{"formula": "m-ZrO2", "case": "C_O–Hf_Zr pair, charge +3, spin 1/2, on the O site with 3 Zr at a mean 2.09 Å, about C1 symmetry, nucleus: Zr with 7 O at 2.09 to 2.23 Å, 2.92 Å from the atom with the most spin", "xc": "DD-PBE0 on HSE06 geometries", "remark": "the isotropic part is numerically unsure by about 3 MHz; the isotropic part lacks core polarization", "isotropic component of the ⁹¹Zr hyperfine tensor [MHz]": -7.83}